Simulation summary

crystal & measured & method & shear modulus (Hill average) [GPa] & Young's modulus (Hill average) [GPa] & elastic constant C11 [GPa] & elastic constant C12 [GPa] & elastic constant C44 [GPa] & Poisson's ratio (Hill average) \\
\hline
Pd & shear modulus = 43 GPa (polycrystal, coarse-grained, fully dense), Young's modulus = 112 GPa, C11 = 224 GPa (single crystal, 298 K), C12 = 176 GPa (fcc, 298 K), C44 = 71.7 GPa (single crystal, 300 K, adiabatic), Poisson's ratio = 0.39 (fcc) & GGA-PBE & 41.51 & 115.1 & 198.5 & 153.8 & 62.80 & 0.386 \\